Simulation summary

GGA-PBEsol gives KLiTa<sub>2</sub>O<sub>6</sub> [#146] (under biaxial strain of -0.75% in the (0001) plane) a lowest optical phonon at the zone centre (negative if imaginary) of 59.62 cm⁻¹, a mean electronic relative permittivity of 5.106, a long-wavelength refractive index (mean over directions) of 2.260 and a birefringence (extraordinary less ordinary index) of -0.014.

GGA-PBE predicts that ordered Sc<sub>0.5</sub>Ga<sub>0.5</sub>N [#166] has a lowest optical phonon at the zone centre (negative if imaginary) of 124.6 cm⁻¹ and a mean electronic relative permittivity of 9.085.

SevenNet-l3i5 (machine-learned potential) predicts that ZrGeO<sub>4</sub> [#115] has a lowest optical phonon at the zone centre (negative if imaginary) of -86.57 cm⁻¹.

GFN1-xTB (tight binding) gives Ga3AlAs4 [Pmm2] (+1% biaxial strain in the (100) plane) a lowest optical phonon at the zone centre (negative if imaginary) of 57.42 cm⁻¹.

MACE-MPA-0 (machine-learned potential) predicts that Mg6MnO8 [Fm-3m] has a lowest optical phonon at the zone centre (negative if imaginary) of 175.4 cm⁻¹.

PBEsol+D3(BJ) predicts that ordered Ga<sub>0.25</sub>Al<sub>0.75</sub>N [#115] has a lowest optical phonon at the zone centre (negative if imaginary) of 180.4 cm⁻¹.

GGA-PBE predicts that Y<sub>2</sub>RhZn [#123] (under biaxial strain of -3% in the (001) plane) has a lowest optical phonon at the zone centre (negative if imaginary) of 97.16 cm⁻¹.

r2SCAN meta-GGA gives ScAl<sub>3</sub>C<sub>3</sub> [#194] (uniaxially strained by -0.5% along [0001]) a lowest optical phonon at the zone centre (negative if imaginary) of 55.59 cm⁻¹.

MACE-MPA-0 (machine-learned potential) gives Ga<sub>5</sub>AlN<sub>6</sub> [#146] a lowest optical phonon at the zone centre (negative if imaginary) of 141.3 cm⁻¹.

rigid-ion Morse (force field) predicts that Sr<sub>2</sub>ZrSnO<sub>6</sub> [#87] has a lowest optical phonon at the zone centre (negative if imaginary) of -45.20 cm⁻¹.

PET-OMat-S (machine-learned potential) predicts that Au<sub>4</sub>NiAgSn<sub>6</sub> [#156] has a lowest optical phonon at the zone centre (negative if imaginary) of 28.89 cm⁻¹.

r2SCAN meta-GGA predicts that Ge<sub>3</sub>As<sub>4</sub> [#220] has a lowest optical phonon at the zone centre (negative if imaginary) of 54.03 cm⁻¹.

GGA-PBEsol predicts that K<sub>2</sub>NaGaAs<sub>2</sub> [#72] has a lowest optical phonon at the zone centre (negative if imaginary) of 72.57 cm⁻¹.

PET-OMat-S+D3(BJ) (machine-learned potential) predicts that rutile SnO2 [P42/mnm] (+3.6% biaxial strain in the (001) plane) has a lowest optical phonon at the zone centre (negative if imaginary) of 141.1 cm⁻¹.

GGA-PBEsol gives orthorhombic InS [#58] (at 3 GPa) a lowest optical phonon at the zone centre (negative if imaginary) of 37.92 cm⁻¹.

GGA-PBEsol gives cubic SrTiO3 [Pm-3m] (+2% biaxial strain in the (001) plane) a lowest optical phonon at the zone centre (negative if imaginary) of -193.7 cm⁻¹, a mean electronic relative permittivity of 6.373, a long-wavelength refractive index (mean over directions) of 2.525 and a birefringence (extraordinary less ordinary index) of 0.035. Experimentally, unstrained SrTiO3 (Pm-3m) has an electronic permittivity of 6.1 (refractive index squared) and a refractive index of 2.409 (single crystal, at 589 nm). Experimentally, unstrained SrTiO3 (phase not stated) has a size of the birefringence of 0.001 (single crystal, 99% 18O-substituted, ferroelectric, approximate low-temperature maximum, zero field, rotating analyzer).

GGA-PBEsol gives SrCaPBr [P4/mmm] a lowest optical phonon at the zone centre (negative if imaginary) of 68.61 cm⁻¹.

GFN1-xTB (tight binding) gives WMoS<sub>2</sub>Se<sub>2</sub> [#156] (under biaxial strain of +2.4% in the (0001) plane) a lowest optical phonon at the zone centre (negative if imaginary) of 20.23 cm⁻¹.

GGA-PBEsol gives Pb2ZrTiO6 [Pmm2] (-1% biaxial strain in the (001) plane) a lowest optical phonon at the zone centre (negative if imaginary) of 48.54 cm⁻¹.

PET-MAD-S 1.6 (machine-learned potential) predicts that Ca<sub>2</sub>PCl [#156] has a lowest optical phonon at the zone centre (negative if imaginary) of 99.25 cm⁻¹.

GGA-PBE predicts that ordered HgSe<sub>0.5</sub>Te<sub>0.5</sub> [#115] ([110], [001] shear strain component = +5.4%) has a lowest optical phonon at the zone centre (negative if imaginary) of 16.34 cm⁻¹.

GGA-PBE predicts that ordered Cd<sub>0.75</sub>Zn<sub>0.25</sub>Se [#215] has a lowest optical phonon at the zone centre (negative if imaginary) of 42.39 cm⁻¹.

GGA-PBE predicts that Li2GeO3 [Cmc21] (+1% biaxial strain in the (010) plane, other dimensions held) has a lowest optical phonon at the zone centre (negative if imaginary) of 149.7 cm⁻¹.

GFN1-xTB (tight binding) predicts that In4SbAs3 [P-43m] (+3% biaxial strain in the (001) plane, other dimensions held) has a lowest optical phonon at the zone centre (negative if imaginary) of 22.85 cm⁻¹.